We ran DFT (r2SCAN) on orthorhombic FeVH (space group Pmma, #51) and found that its density ρ is 6.66 g/cc, its E_hull (compound itself excluded from the hull) is 142 meV atom⁻¹, its cohesive energy is 3.96 eV/atom and its density of states at the Fermi level is 0.46 per eV per atom. When ScGeSe3 (space group Cmc21) is calculated with r2SCAN+D4, the net magnetic moment μ is 0.00 μB per atom. When rhombohedral Sn₃Bi₂Se₆ (space group R3̄m, #166) is calculated with DFT (r2SCAN), the electronic dielectric permittivity εel (r2SCAN meta-GGA) is 24.36. We ran hybrid DFT (HSE06) on triclinic Sn₁₂AgSi₁₆P₃ (space group P1, #1) and found that its theoretical energy band gap is 0.20 eV.